{"compound": "hydroxylated α-cristobalite SiO2(101) (4.9 OH/nm², single silanols)", "system": "etch step (*O)3Si(OH) + H2O(g) → (*O)2Si(OH)2 + *OH (H2O breaking the Si-O back bond, with a neighbouring group of the surface as the proton's relay), 1.63 nm² cell", "method": "rev-vdW-DF2//r2SCAN+rVV10", "remark": "r2SCAN+rVV10 missed its lab check on barriers; a higher saddle may lie on the way; a lower path may exist", "activation energy from the adsorbed state [eV]": 2.29, "E(TS) − E(separated reactants) [eV]": 1.60, "activation energy of the reverse reaction [eV]": 1.00}
{"compound": "Si(111), with one H on each top Si atom", "system": "etch step (*Si)GeHCl2 + HF(g) + H2O(g) → *SiH + GeHCl2F(g) + H2O(g) (HF breaking the last Ge-Si back bond, with H2O as the proton's relay), 1.15 nm² cell", "method": "r2SCAN+rVV10", "remark": "this method missed its lab check on barriers", "activation energy from the adsorbed state [eV]": 2.04, "E(TS) − E(separated reactants) [eV]": 1.16, "ΔE‡_rev (adsorbed products → TS) [eV]": 1.62}